compound, system, functional, remark, result
fcc Ir(100) roughened by a half-monolayer strip of its own atoms between two straight steps, "steps about 13.6 Å apart, 74 Å² surface cell", PBEsol + SOC + Boltzmann transport, the same calculation in r2SCAN missed its lab check, "surface diffuseness 1 − p (0 = fully specular) 0.554; Δρ·d per surface, thick-film limit, averaged over current directions 4.26 μΩ cm nm; thick-film resistivity increase times thickness per surface for current along [011], parallel to the steps 3.36 μΩ cm nm; thick-film resistivity increase times thickness per surface for current along [01-1], perpendicular to the steps 5.17 μΩ cm nm"
"smooth, adsorbate-free (310)-oriented BCC Mo surface", primitive surface cell, LAK + Boltzmann transport, the same calculation in r2SCAN missed its lab check, "surface diffuseness 1 − p (0 = fully specular) 0.558; Δρ·d per surface, thick-film limit, averaged over current directions 7.22 μΩ cm nm; resistivity increase due to surface scattering times film thickness, per surface, for thick films carrying current along [001] 8.10 μΩ cm nm; resistivity increase due to surface scattering times film thickness, per surface, for thick films carrying current along [1-30] 6.35 μΩ cm nm; fraction of drift momentum lost in electron scattering, 1 - p, before relaxation (0 if specular) 0.575; slope of film resistivity versus inverse thickness per surface, thick-film limit, if surface scattering were fully diffuse 12.94 μΩ cm nm"
"hcp Ru(10-10) with a flat, clean surface", "cut with its top layer 0.78 Å above the next, 92 Å² surface cell", PBEsol + Boltzmann transport, the same calculation in r2SCAN missed its lab check, "surface diffuseness 1 − p (0 = fully specular) 0.444; Δρ·d per surface, thick-film limit, averaged over current directions 3.01 μΩ cm nm; resistivity increase due to surface scattering times film thickness, per surface, for thick films carrying current along [1-210] 3.29 μΩ cm nm; resistivity increase due to surface scattering times film thickness, per surface, for thick films carrying current along [0001] 2.73 μΩ cm nm; fraction of drift momentum lost in electron scattering, 1 - p, before relaxation (0 if specular) 0.372; slope of film resistivity versus inverse thickness per surface, thick-film limit, if surface scattering were fully diffuse 6.78 μΩ cm nm"
"bcc W(110) with 4.4 Cl atoms per nm², deposited at random and annealed", "mean of 2 samples, 114 Å² surface cell", PBEsol + SOC + Boltzmann transport, the same calculation in r2SCAN missed its lab check, "surface diffuseness 1 − p (0 = fully specular) 0.488; Δρ·d per surface, thick-film limit, averaged over current directions 7.69 μΩ cm nm; resistivity increase due to surface scattering times film thickness, per surface, for thick films carrying current along [001] 7.90 μΩ cm nm; resistivity increase due to surface scattering times film thickness, per surface, for thick films carrying current along [1-10] 7.49 μΩ cm nm"
"Si-terminated MnP-type NiSi(100) with a flat, clean surface", "cut with its top layer 0.73 Å above the next (Si) layer, primitive surface cell", PBEsol + Boltzmann transport, the same calculation in r2SCAN missed its lab check on pure metals, "surface diffuseness 1 − p (0 = fully specular) 0.323; Δρ·d per surface, thick-film limit, averaged over current directions 7.53 μΩ cm nm; resistivity increase due to surface scattering times film thickness, per surface, for thick films carrying current along [010] 9.69 μΩ cm nm; resistivity increase due to surface scattering times film thickness, per surface, for thick films carrying current along [001] 5.39 μΩ cm nm; fraction of drift momentum lost in electron scattering, 1 - p, before relaxation (0 if specular) 0.459; slope of film resistivity versus inverse thickness per surface, thick-film limit, if surface scattering were fully diffuse 23.31 μΩ cm nm"
"CsCl-type NiAl(110) with 7.5 O atoms per nm², deposited at random and annealed", "mean of 2 samples, 93 Å² surface cell", r2SCAN + Boltzmann transport, this method missed its lab check on pure metals, "surface diffuseness 1 − p (0 = fully specular) 0.909; Δρ·d per surface, thick-film limit, averaged over current directions 12.58 μΩ cm nm; resistivity increase due to surface scattering times film thickness, per surface, for thick films carrying current along [001] 8.58 μΩ cm nm; resistivity increase due to surface scattering times film thickness, per surface, for thick films carrying current along [1-10] 16.60 μΩ cm nm"
Al-terminated θ-CuAl2(110) with one adsorbed S atom per cell, "cut with its top layer 1.35 Å above the next (Al) layer, termination variant 1, 163 Å² surface cell", r2SCAN + Boltzmann transport, this method missed its lab check on pure metals, "surface diffuseness 1 − p (0 = fully specular) 0.508; Δρ·d per surface, thick-film limit, averaged over current directions 6.65 μΩ cm nm; resistivity increase due to surface scattering times film thickness, per surface, for thick films carrying current along [001] 5.77 μΩ cm nm; resistivity increase due to surface scattering times film thickness, per surface, for thick films carrying current along [1-10] 7.55 μΩ cm nm; diffuse-scattering cross-section of a single defect 19.9 Å²; added resistivity × thickness versus the clean surface, scaled to one defect per nm² 2.61 μΩ cm nm"
single N atom adsorbed on the fcc Rh(111) surface in each periodic cell, 100 Å² surface cell, PBEsol + Boltzmann transport, the same calculation in r2SCAN missed its lab check, "surface diffuseness 1 − p (0 = fully specular) 0.777; resistivity increase due to surface scattering times film thickness, per surface, for thick films 4.06 μΩ cm nm; diffuse-scattering cross-section of a single defect 15.5 Å²; added resistivity × thickness versus the clean surface, scaled to one defect per nm² 0.81 μΩ cm nm"
"Si-terminated fluorite CoSi2(111) with a flat, clean surface", "cut with its top layer 0.77 Å above the next (Co) layer, 147 Å² surface cell", PBEsol + Boltzmann transport, the same calculation in r2SCAN missed its lab check on pure metals, "surface diffuseness 1 − p (0 = fully specular) 0.334; resistivity increase due to surface scattering times film thickness, per surface, for thick films 6.21 μΩ cm nm; fraction of drift momentum lost in electron scattering, 1 - p, before relaxation (0 if specular) 0.335; slope of film resistivity versus inverse thickness per surface, thick-film limit, if surface scattering were fully diffuse 18.58 μΩ cm nm"
"flat, uncovered (111) face of RuAl in the CsCl structure, ending in a layer of Al atoms", primitive surface cell, LAK + Boltzmann transport, the same calculation in r2SCAN missed its lab check on pure metals, "surface diffuseness 1 − p (0 = fully specular) 0.637; resistivity increase due to surface scattering times film thickness, per surface, for thick films 7.49 μΩ cm nm; fraction of drift momentum lost in electron scattering, 1 - p, before relaxation (0 if specular) 0.620; slope of film resistivity versus inverse thickness per surface, thick-film limit, if surface scattering were fully diffuse 11.76 μΩ cm nm"
L12 Al3Lu(111) with one adsorbed H atom per cell, 120 Å² surface cell, LAK + Boltzmann transport, the same calculation in r2SCAN missed its lab check on pure metals, "surface diffuseness 1 − p (0 = fully specular) 0.627; resistivity increase due to surface scattering times film thickness, per surface, for thick films 13.87 μΩ cm nm; diffuse-scattering cross-section of a single defect -1.9 Å²; added resistivity × thickness versus the clean surface, scaled to one defect per nm² -0.42 μΩ cm nm"
"Al-terminated fluorite PtAl2(111) with a flat, clean surface", "cut with its top layer 0.85 Å above the next (Pt) layer, primitive surface cell", LAK + Boltzmann transport, the same calculation in r2SCAN missed its lab check on pure metals, "surface diffuseness 1 − p (0 = fully specular) 0.709; resistivity increase due to surface scattering times film thickness, per surface, for thick films 11.03 μΩ cm nm; fraction of drift momentum lost in electron scattering, 1 - p, before relaxation (0 if specular) 0.715; slope of film resistivity versus inverse thickness per surface, thick-film limit, if surface scattering were fully diffuse 15.57 μΩ cm nm"
single O atom adsorbed on the fcc Al(100) surface in each periodic cell, 128 Å² surface cell, PBEsol + Boltzmann transport, the same calculation in r2SCAN missed its lab check, "surface diffuseness 1 − p (0 = fully specular) 0.279; resistivity increase due to surface scattering times film thickness, per surface, for thick films 2.96 μΩ cm nm; diffuse-scattering cross-section of a single defect 26.7 Å²; added resistivity × thickness versus the clean surface, scaled to one defect per nm² 2.83 μΩ cm nm"
single S atom adsorbed on the fcc Cu(100) surface in each periodic cell, 102 Å² surface cell, r2SCAN + Boltzmann transport, this method missed its lab check, "surface diffuseness 1 − p (0 = fully specular) 0.387; resistivity increase due to surface scattering times film thickness, per surface, for thick films 4.42 μΩ cm nm; diffuse-scattering cross-section of a single defect 38.9 Å²; added resistivity × thickness versus the clean surface, scaled to one defect per nm² 4.44 μΩ cm nm"